Calculated properties

| crystal | space group | theory | result |
|---|---|---|---|
| Mn2Ta2O7 | C2/m | r2SCAN+U | distance to the next valence band of its spin 0.00 eV |
| cesium lanthanum sulfate | P2<sub>1</sub>/c, #14 | r²SCAN | distance to the next conduction band 0.00 eV; hole mass 5.7 m_e; hole density of states mass 6.4 m_e; effective density of valence states at 300 K 4e+20 per cm³; distance to the next valence band 0.00 eV |
| KEuI3 | Cmcm | r2SCAN+rVV10 | electron density of states mass 0.48 m_e; effective density of conduction states at 300 K 8.4e+18 per cm³; distance to the next conduction band of its spin 0.06 eV; distance to the conduction bottom of the other spin 0.49 eV; hole mass 35 m_e; hole density of states mass 22 m_e |
| TaVMo | P4/nmm | r²SCAN | plasma frequency 6.17 eV; rms Fermi velocity 4.72 ×10⁵ m/s; resistivity times mean free path 6.77 ×10⁻¹⁶ Ω m²; lowest plasma frequency 4.42 eV; highest plasma frequency 6.87 eV; resistivity times mean free path along best axis 5.40 ×10⁻¹⁶ Ω m² |
| RaCd<sub>2</sub>P<sub>2</sub> | P-3m1, #164 | r2SCAN+rVV10 | energy above hull 0.0 meV/atom; cohesive energy 2.97 eV/atom; density 6.45 g/cm³; formation energy with spin-orbit coupling -0.681 eV/atom |
| Fe<sub>2</sub>Pd<sub>3</sub> | Cmcm, #63 | r²SCAN | elastic constant (C11) 193 GPa; elastic constant (C12) 160 GPa; elastic constant (C13) 135 GPa; elastic constant (C22) 271 GPa; elastic constant (C23) 108 GPa; elastic constant (C33) 289 GPa |
| Ce2CoRu3 | R-3m | r²SCAN | interband ε2 (3 eV) 20; interband ε2 (5 eV) 9.6 |
| C<sub>20</sub>H<sub>22</sub>B<sub>2</sub>N<sub>2</sub>O<sub>14</sub> | P-1, #2 | r2SCAN+rVV10 | elastic constant (C11) 23.1 GPa; elastic constant (C12) 10.1 GPa; elastic constant (C13) 21.1 GPa; elastic constant (C22) 34.1 GPa; elastic constant (C23) 16.9 GPa; elastic constant (C33) 109 GPa |